| Crystal | Symmetry | Case | Method | Result |
|---|---|---|---|---|
| Hf₂S₃ | C2/m | - | r²SCAN+D3(BJ) | E_form -1.87 eV atom⁻¹ |
| zincblende BeS | F4̄3m | -0.75% (111) biaxial strain | optPBE-vdW | electron band mass 0.38 m0 |